First-principles data

According to optB88-vdW, ordered InP$_{0.75}$Sb$_{0.25}$ in No. 156 has a volume of 29.3 Å³/atom.
At the MACE-MPA-0 (machine-learned potential) level, CoNiGeSi in Pm (-2.4% uniaxial strain along [100]) shows a volume of 12.5 Å³/atom.
According to LDA, ordered Hf$_{0.5}$Ti$_{0.5}$O$_{2}$ in No. 119 has a volume of 12.3 Å³/atom.
According to CHGNet 0.3.0 (machine-learned potential), MoWS$_{3}$O in No. 44 (remark: doubtful) has a volume of 17.5 Å³/atom.